{"formula": "Ga2NAs", "sg": "P3m1", "case": "(11-20) surface, 3.6 Å film", "xc": "RPBE", "remark": "doubtful: it includes the strain energy of another functional's geometry", "surface energy σ [J/m²]": 0.01}
{"formula": "LaPtGe", "sg": "I41md", "case": "(110)-oriented surface, 7.6 Å slab", "xc": "r2SCAN+rVV10", "remark": "doubtful: it includes the strain energy of another functional's geometry", "surface energy σ [J/m²]": 1.28}
{"formula": "ScCu3In2O6", "sg": "C2/m", "case": "(010)-oriented surface, 14.8 Å slab", "xc": "DFT-PBE", "remark": "doubtful: it includes the strain energy of another functional's geometry", "surface energy σ [J/m²]": 0.85}
{"formula": "CoCu", "sg": "P-3m1", "case": "(10-10)-oriented surface, 8.7 Å slab", "xc": "MEAM (force field)", "surface energy σ [J/m²]": 1.59}
{"formula": "InGaO3", "sg": "R-3", "case": "(0001)-oriented surface, 19.1 Å slab", "xc": "PBE+D3(BJ)", "remark": "doubtful: it includes the strain energy of another functional's geometry", "surface energy σ [J/m²]": 1.33}
{"formula": "B1 InN", "case": "(001)-oriented surface, 13.9 Å slab", "xc": "rev-vdW-DF2", "remark": "doubtful: it includes the strain energy of another functional's geometry", "surface energy σ [J/m²]": 0.95}
{"formula": "MnFeNi2", "sg": "I-4m2", "case": "(100)-oriented surface, 5.2 Å slab", "xc": "MEAM (force field)", "remark": "not the ground state", "surface energy σ [J/m²]": 2.04}
{"formula": "ordered Mg0.5Zn0.5O", "sg": "Cmmm", "case": "(100)-oriented surface, 11.8 Å slab", "xc": "PET-OMat-S (machine-learned potential)", "surface energy σ [J/m²]": 2.55}
{"formula": "NaCu4Sb2", "sg": "R-3m", "case": "(11-20)-oriented surface, 4.3 Å slab", "xc": "PET-MAD-S 1.6 (machine-learned potential)", "surface energy σ [J/m²]": 0.78}
{"formula": "ordered HfGe0.5Si1.5", "sg": "C2", "case": "(100)-oriented surface, 6.6 Å slab", "xc": "DFT-PBEsol", "surface energy σ [J/m²]": 1.94}
{"formula": "ordered Sn0.5Ge0.5N", "sg": "Ima2", "case": "(010)-oriented surface, 11.5 Å slab", "xc": "DFT (r2SCAN)", "surface energy σ [J/m²]": 1.19}
{"formula": "Ga2Al3As2Sb3", "sg": "Cm", "case": "(010)-oriented surface, 8.5 Å slab", "xc": "DFT-PBE", "surface energy σ [J/m²]": 0.53}